DFT results

[r2SCAN] In-Ga-O in the amorphous phase (In:Ga at. ratio 1:2), O atom (bonded to 1 In and 2 Ga at 1.81 to 2.06 Å), melt-quench model no. 7, without defects (remark: such values missed their lab check; a learned potential made the glass): oxygen-17 quadrupolar coupling C_Q = 5.38 MHz, ηQ = 0.20
[LAK on r2SCAN geometries] amorphous Ga-Zn oxide (Ga:Zn = 2:1), O atom (bonded to 3 Ga; 2.53 Å from the defect) at an O vacancy holding two H (charge 0; as two H on metals; the missing O was bonded to 3 Ga; nearest metals Ga at 1.8 Å, Ga at 2.1 Å, Ga at 2.2 Å, Zn at 3.4 Å and Ga at 3.5 Å) (remark: such values missed their lab check; a learned potential made the glass): oxygen-17 quadrupolar coupling C_Q = 5.23 MHz